HSE06 predicts that triclinic Br2 I1 In1 K1 (P1, #1) has a mixing enthalpy with respect to R3 KInI3 and R3 KInBr3 of 4.456 meV/atom.